inward transport of fluorine atoms at the (100)-oriented rhodium surface, F coverage 10.4 nm⁻² (6 per cell), least strongly bound atom, lowest-energy adsorption site → lowest-energy subsurface site (depth ≤ 2.15 Å), others stay on the surface by r2SCAN+rVV10 + harmonic transition-state theory on rescaled rev-vdW-DF2 geometries and vibrations (remark: not checked against measurements; rough, as the saddle is mainly a motion of other atoms; the saddle leads to a state with another adatom moved) => log10 of the rate constant in s⁻¹ (200 °C) -14.7, log10 of the rate constant in s⁻¹ (300 °C) -10.0, log10 of the rate constant in s⁻¹ (400 °C) -6.7